{"formula": "Cu2(PO4)F(2 0 -1) surface", "sg": "#15", "case": "outermost layer O, subsurface F", "xc": "r2SCAN", "average surface formation energy [J m-2]": 0.63, "filled surface-state level above E_v [eV]": 0.26, "depth of empty surface states below the conduction band minimum [eV]": 0.19, "mean tensile surface stress τ (in-plane average) [N/m]": 1.2}
{"formula": "La2Te(1 0 1) surface", "sg": "#139", "case": "outermost layer Te, subsurface La and, on the other side, outermost layer La, subsurface La and La", "xc": "r2SCAN+rVV10", "average surface formation energy [J m-2]": 0.93, "mean tensile surface stress τ (in-plane average) [N/m]": 1.1}
{"formula": "La3Ti2O7(0 0 1) surface", "sg": "#139", "case": "outermost layer La, subsurface O and, on the other side, outermost layer TiO2, subsurface LaO", "xc": "r2SCAN", "average surface formation energy [J m-2]": 1.17, "mean tensile surface stress τ (in-plane average) [N/m]": 0.6}
{"formula": "Sr2FeRuO6", "sg": "C2/m", "case": "(001) surface, ending in half a plane of Fe over O", "xc": "r2SCAN+U", "average surface formation energy [J m-2]": 1.47, "mean tensile surface stress τ (in-plane average) [N/m]": -1.4}
{"formula": "Sc3GaN", "sg": "Pm-3m", "case": "(100) surface, ending in ScGa over Sc2N and, on the other side, ending in Sc2N over ScGa", "xc": "r2SCAN", "average surface formation energy [J m-2]": 1.48, "mean tensile surface stress τ (in-plane average) [N/m]": 1.9}
{"formula": "Ba3Sc2Ge4O14(1 1 -1) surface", "sg": "#5", "case": "outermost layer O (out of BaO), subsurface BaGeO and, on the other side, outermost layer O, subsurface Ba (out of BaO) and O", "xc": "r2SCAN", "average surface formation energy [J m-2]": 0.91, "mean tensile surface stress τ (in-plane average) [N/m]": 0.3}
{"formula": "TiV3O9(0 0 1) surface", "sg": "#15", "case": "outermost layer O, subsurface TiO and, on the other side, outermost layer 2 O, subsurface V", "xc": "r2SCAN", "average surface formation energy [J m-2]": 0.83, "mean tensile surface stress τ (in-plane average) [N/m]": 0.5}
{"formula": "Mo2RhIr", "sg": "Pmm2", "case": "(011) surface, ending in Mo over Ir and, on the other side, ending in Mo over Rh", "xc": "r2SCAN", "average surface formation energy [J m-2]": 3.11, "mean tensile surface stress τ (in-plane average) [N/m]": 1.2}
{"formula": "DyPtSb", "sg": "F-43m", "case": "(311) surface, ending in half a plane of Pt over Sb and, on the other side, ending in half a plane of Pt over Dy", "xc": "r2SCAN", "average surface formation energy [J m-2]": 1.50, "mean tensile surface stress τ (in-plane average) [N/m]": 0.6}
{"formula": "YSn2(0 1 0) surface", "sg": "#63", "case": "outermost layer 2 Sn, subsurface Y and, on the other side, outermost layer Y, subsurface Sn", "xc": "r2SCAN", "average surface formation energy [J m-2]": 0.95, "mean tensile surface stress τ (in-plane average) [N/m]": 0.0}
{"formula": "Ti3CuO(0 0 1) surface", "sg": "#63", "case": "outermost layer TiCu, subsurface Ti and, on the other side, outermost layer Ti, subsurface O", "xc": "r2SCAN", "average surface formation energy [J m-2]": 2.20, "mean tensile surface stress τ (in-plane average) [N/m]": 2.9}
{"formula": "Pu2Pt2In(1 1 0) surface", "sg": "#127", "case": "outermost layer 2 In, subsurface Pu and, on the other side, outermost layer Pu, subsurface Pt", "xc": "r2SCAN", "average surface formation energy [J m-2]": 1.30, "mean tensile surface stress τ (in-plane average) [N/m]": 0.9}
{"formula": "YPtSn(0001) surface", "sg": "#189", "case": "outermost layer Pt2Sn3, subsurface Y3Pt and, on the other side, outermost layer Y3Pt, subsurface Pt2Sn3", "xc": "r2SCAN", "average surface formation energy [J m-2]": 1.51, "mean tensile surface stress τ (in-plane average) [N/m]": 0.9}
{"formula": "copper(01-12) surface", "sg": "#166", "case": "outermost layer Cu, subsurface Cu and Cu and, on the other side, outermost layer Cu, subsurface Cu", "xc": "r2SCAN", "average surface formation energy [J m-2]": 1.75, "mean tensile surface stress τ (in-plane average) [N/m]": 1.3, "measured": "Cu (Fm-3m): mean surface energy = 1.78 J/m²"}
{"formula": "Ca2Fe7O11(1 1 -1) surface", "sg": "#12", "case": "outermost layer CaFeO2, subsurface O and, on the other side, outermost layer O, subsurface FeO", "xc": "r2SCAN", "average surface formation energy [J m-2]": 1.25, "mean tensile surface stress τ (in-plane average) [N/m]": 0.0}
{"formula": "Pd3In(1 0 0) surface", "sg": "#221", "case": "outermost layer PdIn, subsurface 2 Pd and, on the other side, outermost layer 2 Pd, subsurface PdIn", "xc": "r2SCAN", "average surface formation energy [J m-2]": 1.43, "mean tensile surface stress τ (in-plane average) [N/m]": 1.9}